Task: estimate the r2SCAN+rVV10 result for CsTmCoS3 (Cmcm) (remark: without scattering by spins).
Answer: aa component of the lattice thermal conductivity tensor at room temperature (BTE with r2SCAN force constants) 4.58 W m-1 K-1, lattice thermal cond. κ_latt ∥ b (T = 300 K, r2SCAN, Boltzmann eq.) 1.00 W m-1 K-1, phonon thermal conductivity along the c axis at room temperature from r2SCAN Boltzmann transport calculations 2.54 W m-1 K-1, isotope-pure κ_ph at room temperature, averaged over directions (BTE, r2SCAN) 2.72 W m-1 K-1 and highest principal lattice thermal conductivity (LTC) at room temperature from an r2SCAN phonon BTE calculation 4.58 W m-1 K-1

Q: What does r2SCAN+rVV10 give for stannite-type Cu2CdGeTe4?
A: The aa component of the lattice thermal conductivity tensor at room temperature (BTE with r2SCAN force constants) is 5.54 W m-1 K-1, the lattice thermal cond. κ_latt ∥ b (T = 300 K, r2SCAN, Boltzmann eq.) is 5.54 W m-1 K-1, the phonon thermal conductivity along the c axis at room temperature from r2SCAN Boltzmann transport calculations is 4.33 W m-1 K-1, the MFP below which phonons contribute 50% of κ_lat at room temperature (r²SCAN, BTE) is 100.5 nm, the isotope-pure κ_ph at room temperature, averaged over directions (BTE, r2SCAN) is 5.21 W m-1 K-1 and the four-phonon scattering fraction for heat-carrying modes at room temperature from the Boltzmann transport equation with r2SCAN is 18.0 %.

Task: estimate the r2SCAN meta-GGA result for Cu2B2Se3S (C2, No. 5).
Answer: aa component of the lattice thermal conductivity tensor at room temperature (BTE with r2SCAN force constants) 7.51 W m-1 K-1, lattice thermal cond. κ_latt ∥ b (T = 300 K, r2SCAN, Boltzmann eq.) 6.80 W m-1 K-1, phonon thermal conductivity along the c axis at room temperature from r2SCAN Boltzmann transport calculations 6.82 W m-1 K-1, MFP below which phonons contribute 50% of κ_lat at room temperature (r²SCAN, BTE) 123.8 nm, isotope-pure κ_ph at room temperature, averaged over directions (BTE, r2SCAN) 7.19 W m-1 K-1 and four-phonon scattering fraction for heat-carrying modes at room temperature from the Boltzmann transport equation with r2SCAN 6.3 %

Q: What does r2SCAN meta-GGA give for Ag2ZnO2 (P21/c, No. 14)?
A: The aa component of the lattice thermal conductivity tensor at room temperature (BTE with r2SCAN force constants) is 1.71 W m-1 K-1, the lattice thermal cond. κ_latt ∥ b (T = 300 K, r2SCAN, Boltzmann eq.) is 2.15 W m-1 K-1, the phonon thermal conductivity along the c axis at room temperature from r2SCAN Boltzmann transport calculations is 2.48 W m-1 K-1, the MFP below which phonons contribute 50% of κ_lat at room temperature (r²SCAN, BTE) is 13.0 nm, the isotope-pure κ_ph at room temperature, averaged over directions (BTE, r2SCAN) is 2.25 W m-1 K-1 and the four-phonon scattering fraction for heat-carrying modes at room temperature from the Boltzmann transport equation with r2SCAN is 14.0 %.

Task: estimate the r2SCAN meta-GGA result for Na3HTe (Pnma).
Answer: aa component of the lattice thermal conductivity tensor at room temperature (BTE with r2SCAN force constants) 0.61 W m-1 K-1, lattice thermal cond. κ_latt ∥ b (T = 300 K, r2SCAN, Boltzmann eq.) 1.04 W m-1 K-1, phonon thermal conductivity along the c axis at room temperature from r2SCAN Boltzmann transport calculations 0.56 W m-1 K-1, MFP below which phonons contribute 50% of κ_lat at room temperature (r²SCAN, BTE) 8.1 nm, isotope-pure κ_ph at room temperature, averaged over directions (BTE, r2SCAN) 0.74 W m-1 K-1 and four-phonon scattering fraction for heat-carrying modes at room temperature from the Boltzmann transport equation with r2SCAN 12.0 %

Task: estimate the r2SCAN meta-GGA result for AlGeO3 (P-31m, No. 162).
Answer: aa component of the lattice thermal conductivity tensor at room temperature (BTE with r2SCAN force constants) 50.64 W m-1 K-1, lattice thermal cond. κ_latt ∥ b (T = 300 K, r2SCAN, Boltzmann eq.) 50.64 W m-1 K-1, phonon thermal conductivity along the c axis at room temperature from r2SCAN Boltzmann transport calculations 33.17 W m-1 K-1, MFP below which phonons contribute 50% of κ_lat at room temperature (r²SCAN, BTE) 208.8 nm, isotope-pure κ_ph at room temperature, averaged over directions (BTE, r2SCAN) 46.49 W m-1 K-1 and four-phonon scattering fraction for heat-carrying modes at room temperature from the Boltzmann transport equation with r2SCAN 1.6 %

Task: estimate the r2SCAN+rVV10 result for PbPtSe3 (P21/m, No. 11) (remark: without scattering by electrons; metallic, and in good metals electrons carry most of the heat; the lattice part leaves out scattering by electrons, so may be too high).
Answer: aa component of the lattice thermal conductivity tensor at room temperature (BTE with r2SCAN force constants) 2.41 W m-1 K-1, lattice thermal cond. κ_latt ∥ b (T = 300 K, r2SCAN, Boltzmann eq.) 7.22 W m-1 K-1, phonon thermal conductivity along the c axis at room temperature from r2SCAN Boltzmann transport calculations 0.68 W m-1 K-1, isotope-pure κ_ph at room temperature, averaged over directions (BTE, r2SCAN) 3.49 W m-1 K-1 and highest principal lattice thermal conductivity (LTC) at room temperature from an r2SCAN phonon BTE calculation 7.22 W m-1 K-1

Task: estimate the r2SCAN+rVV10 result for Cs2InGaTe4 (I-42m, No. 121).
Answer: aa component of the lattice thermal conductivity tensor at room temperature (BTE with r2SCAN force constants) 0.80 W m-1 K-1, lattice thermal cond. κ_latt ∥ b (T = 300 K, r2SCAN, Boltzmann eq.) 0.80 W m-1 K-1, phonon thermal conductivity along the c axis at room temperature from r2SCAN Boltzmann transport calculations 2.07 W m-1 K-1, MFP below which phonons contribute 50% of κ_lat at room temperature (r²SCAN, BTE) 12.3 nm, isotope-pure κ_ph at room temperature, averaged over directions (BTE, r2SCAN) 1.23 W m-1 K-1 and four-phonon scattering fraction for heat-carrying modes at room temperature from the Boltzmann transport equation with r2SCAN 11.1 %